Calculated properties

- Zn3TeS2 (space group Cc): HSE06 hybrid DFT electronic contribution to the dielectric constant 5.97, index of refraction 2.44, Δn 0.014, normal-incidence reflectance below the band gap 0.176, electronic dipole polarizability 19.9 Å³ per formula unit
- SrHf(PO4)2 (space group C2/m): r2SCAN meta-GGA (remark: has imaginary modes) electronic contribution to the dielectric constant 2.83, index of refraction 1.68, Δn 0.023, normal-incidence reflectance below the band gap 0.065, electronic dipole polarizability 15.1 Å³ per formula unit, highest polar LO phonon frequency 1211 cm^-1
- Co(BF4)F (space group C2/c): HSE06 hybrid DFT electronic contribution to the dielectric constant 1.91, index of refraction 1.38, Δn 0.042, normal-incidence reflectance below the band gap 0.026, electronic dipole polarizability 4.96 Å³ per formula unit
- YTa3O9 (space group P2_1/m): r2SCAN meta-GGA (remark: has imaginary modes) electronic contribution to the dielectric constant 4.85, index of refraction 2.20, Δn 0.105, normal-incidence reflectance below the band gap 0.141, electronic dipole polarizability 21.6 Å³ per formula unit, highest polar LO phonon frequency 945 cm^-1
- matlockite-type calcium hydride chloride: r2SCAN meta-GGA electronic contribution to the dielectric constant 3.55, ionic part of the relative permittivity 6.22, index of refraction 1.88, Δn 0.009, normal-incidence reflectance below the band gap 0.094, electronic dipole polarizability 5.49 Å³ per formula unit
- BGGS (space group P1): r2SCAN meta-GGA electronic contribution to the dielectric constant 5.29, ionic part of the relative permittivity 7.79, index of refraction 2.30, Δn 0.072, normal-incidence reflectance below the band gap 0.155, electronic dipole polarizability 33.2 Å³ per formula unit
- BiAlO3 (space group Pcca): r2SCAN meta-GGA electronic contribution to the dielectric constant 4.37, ionic part of the relative permittivity 21.1, index of refraction 2.09, Δn 0.101, normal-incidence reflectance below the band gap 0.125, electronic dipole polarizability 8.43 Å³ per formula unit
- V2O4F (space group Cc): r2SCAN+U and HSE06 electronic contribution to the dielectric constant 3.77, index of refraction 1.94, Δn 0.191, normal-incidence reflectance below the band gap 0.103, electronic dipole polarizability 11.4 Å³ per formula unit, highest polar LO phonon frequency 1044 cm^-1
- Y2AgF7 (space group R-3m): HSE06 hybrid DFT electronic contribution to the dielectric constant 2.33, index of refraction 1.53, Δn 0.012, normal-incidence reflectance below the band gap 0.043, electronic dipole polarizability 10.7 Å³ per formula unit
- Na2AuBi (space group Cmcm): r2SCAN and r2SCAN+rVV10 electronic contribution to the dielectric constant 18.2, ionic part of the relative permittivity 7.91, index of refraction 4.27, Δn 2.369, normal-incidence reflectance below the band gap 0.385, electronic dipole polarizability 21.1 Å³ per formula unit
- barium oxychloride (space group P6_3mc): HSE06 hybrid DFT electronic contribution to the dielectric constant 2.94, index of refraction 1.71, Δn 0.003, normal-incidence reflectance below the band gap 0.069, electronic dipole polarizability 30.2 Å³ per formula unit
- Ba2Mn2As2O (space group C2/m): HSE06 hybrid DFT electronic contribution to the dielectric constant 7.77, index of refraction 2.79, Δn 0.136, normal-incidence reflectance below the band gap 0.223, electronic dipole polarizability 26.8 Å³ per formula unit